Simulation summary

- W segregant at the Σ11 (113)[1-10] STGB in fcc Ir, energetically preferred site, 0.86 nm² of boundary area per solute atom: r²SCAN shortest W-Ir distance from the solute 2.64 Å, net Bader charge of the W solute 1.37 e, Voronoi volume VV of solute W 14.0 Å^3